DFT results

compound  space group  case  functional  remark  result
ZnSrBaTeO6  #216  -  LDA+U  -  shear modulus (Hill average) 76.68 GPa; Young's modulus (Hill average) 196.4 GPa; elastic constant C11 231.0 GPa; elastic constant C12 108.2 GPa; elastic constant C44 89.00 GPa
LiKTe  #194  -  DFT (LDA)  -  mean electron mass 0.24 electron masses
Ir2HfSc  #123  -  SevenNet-l3i5 (machine-learned potential)  -  shear modulus (Hill average) 25.57 GPa; Young's modulus (Hill average) 73.05 GPa; elastic constant C11 173.4 GPa; elastic constant C12 161.9 GPa; elastic constant C13 163.5 GPa; elastic constant C33 225.0 GPa
Sn2AuCu2Ag  #107  -  DFT-HSE06  -  volume 18.4 Å³ per atom
AlGa5P3N3  #156  -  DFT-r2SCAN  -  energy of formation -0.35 eV per atom
beryllium telluride  #216  -  DFT-PBEsol  -  mean lattice thermal conductivity at 300 K 85.51 W/(m K); mean lattice thermal conductivity at 300 K with a single isotope of each element 176.3 W/(m K)
PbCdGeO4  #26  -  HSEsol+SOC  doubtful  computed smallest direct gap 0.399 eV
Sn3ZnSSe3  R3m  -  DFT (LDA)  -  energy of formation -0.43 eV per atom
Y3AlN  Pm-3m  +0.8% biaxial strain in the (111) plane  DFT-r2SCAN  -  lattice constant a 4.788 Å; density 4.655 g/cm³; mean distance to the nearest neighbour 2.590 Å; shortest distance from N to its first shell of neighbours 2.394 Å; longest distance from N to its first shell of neighbours 2.394 Å; strain normal to the (111) plane -0.391 %
GaMgTlCl6  #149  -  DFT-PBEsol  -  energy of formation -1.38 eV per atom
Li2GeN2  I4/mmm  -  DFT (LDA)  -  mean electron mass 0.42 electron masses
YGe  P21/m  -  DFT-r2SCAN  -  density of states within about 0.4 eV of the Fermi level 0.468 states/eV per atom; highest zone-centre vibration of the computed cell 207.6 cm⁻¹